{"compound": "C1 W1 Zr1", "space_group": "P3m1", "method": "r²SCAN", "unit-cell edge length a [Å]": 3.139, "lattice parameter c [Å]": 5.069}
{"compound": "Co1 Ni1 Si2 V2", "space_group": "P4̄m2", "method": "BLYP", "remark": "doubtful", "electronic DOS in a window of about ±0.4 eV centered on the Fermi energy [states/eV per atom]": 0.698, "near-EF spin polarization [%]": 54.09}
{"compound": "Pd1 Se2", "space_group": "Pa3̄", "system": "point defect Cu_{Pd}, 25% Cu", "method": "LDA", "unit-cell edge length a [Å]": 6.075, "mean distance between the dopant and its 6 nearest neighbours [Å]": 2.514, "atomic volume change ΔΩ/Ω0 [%]": -1.413}
{"compound": "C2 Si1 Ti1", "space_group": "P6₃mc", "method": "PET-OMat-S+D3(BJ) (machine-learned potential)", "formation enthalpy [eV per atom]": -0.1}
{"compound": "Al2 Ga1 In1 O6", "space_group": "R3", "system": "point defect Sn_{In}, 1 in 4", "method": "MACE-MPA-0 (machine-learned potential)", "substitution energy E_sub [eV]": 0.6}
{"compound": "Ge1 Ni1 Ru1 Si1", "space_group": "P2₁", "method": "r²SCAN", "minimum distance between any two atoms [Å]": 2.384}
{"compound": "Hg1 Se1 Te1 Zn1", "space_group": "P3m1", "system": "(112̄0)-oriented surface, 4.3 Å film", "method": "PBE+D3", "E_vac − E_VBM [eV]": 5.6}
{"compound": "G-phase Hf₆Ni₁₆Ge₇", "system": "point defect In_{Ge} (site 2 of 2), 1 in 7", "method": "SevenNet-0 (machine-learned potential)", "substitution energy E_sub [eV]": 0.9}
{"compound": "B2 NiAl", "space_group": "Pm3̄m", "system": "(110)-oriented surface, 8.2 Å film", "method": "MEAM (force field)", "surface energy σ [J m⁻²]": 1.7}
{"compound": "Cu1 Ni1", "space_group": "C2/m", "system": "(110)-oriented surface, 7.1 Å film", "method": "r²SCAN", "electronic DOS in a window of about ±0.2 eV centered on the Fermi energy [states/eV per atom]": 0.693, "near-EF spin polarization [%]": -60.72, "largest local spin magnetic moment μ_spin [μB]": 0.790}
{"compound": "Mo3 Te8 W1", "space_group": "Imm2", "system": "point defect V_{Te}× (site 1 of 4), 24-atom cell", "method": "rev-vdW-DF2", "average outward movement of the atoms coordinating the defect site [Å]": -0.080, "maximum host-atom displacement [Å]": 0.100}
{"compound": "Co2 Ge1 Si1", "space_group": "P2₁", "method": "PBE", "remark": "doubtful: it includes the strain energy of another functional's geometry", "formation enthalpy [eV per atom]": -0.4}
{"compound": "Au1 Cs1 O1", "space_group": "Cmcm", "system": "(100)-oriented surface, 5.8 Å film", "method": "r²SCAN", "CBM depth below vacuum [eV]": 0.9}
{"compound": "2H-MoS₂", "system": "point defect Liᵢ×, 24-atom cell", "method": "rev-vdW-DF2", "maximum host-atom displacement [Å]": 0.939}
{"compound": "Ni1 Pd1 Si1", "space_group": "Amm2", "method": "LDA", "remark": "doubtful: it includes the strain energy of another functional's geometry", "formation enthalpy [eV per atom]": -0.6}
{"compound": "Ge1 O4 Ti1", "space_group": "Cmmm", "system": "(010)-oriented surface, 12.9 Å film", "method": "r²SCAN", "E_vac − E_VBM [eV]": 8.1}
{"compound": "N2 Ta1 W1", "space_group": "P3m1", "method": "LDA", "formation enthalpy [eV per atom]": -0.7}
{"compound": "Li2 Nb1 O6 Ta1", "space_group": "Amm2", "method": "LDA", "remark": "doubtful: it includes the strain energy of another functional's geometry", "formation enthalpy [eV per atom]": -2.8}
{"compound": "Al1 Mn1 Y1", "space_group": "P4/nmm", "method": "PBEsol", "unit-cell edge length a [Å]": 4.187, "lattice parameter c [Å]": 6.751, "ρ [g/cm^3]": 4.794, "average nearest-neighbour interatomic distance [Å]": 2.667, "minimum distance between any two atoms [Å]": 2.502}
{"compound": "C4 Pd1 Pt1 Rb4", "space_group": "C2/m", "system": "(010)-oriented surface, 8.0 Å film", "method": "PET-OMat-S (machine-learned potential)", "surface energy σ [J m⁻²]": 0.3}
{"compound": "θ-Al₂O₃", "system": "(100)-oriented surface, 22.9 Å film", "method": "HSE06@PBE", "theoretical bandgap energy [eV]": 6.1, "expt.": "bulk Al2O3 (θ, C2/m): band gap = 7.4 eV"}
{"compound": "hexagonal antiperovskite LiBa₃N", "system": "point defect V_{N}×, 30-atom cell, from the pure elements", "method": "PET-OMat-S (machine-learned potential)", "ΔEf [eV]": 1.7}
{"compound": "Al2 In1 N3", "space_group": "P3m1", "system": "point defect V_{N}× (site 3 of 6), 48-atom cell, from the pure elements", "method": "AM05", "remark": "doubtful: it includes the strain energy of another functional's geometry", "ΔEf [eV]": 1.5}
{"compound": "Fe4CoPtNi2", "space_group": "P4/mmm", "system": "Ga substituting for Ni (next to 8 Fe and 4 Pt), 1 in 8", "method": "PBE", "remark": "doubtful: it includes the strain energy of another functional's geometry", "substitution energy E_sub [eV]": -0.4}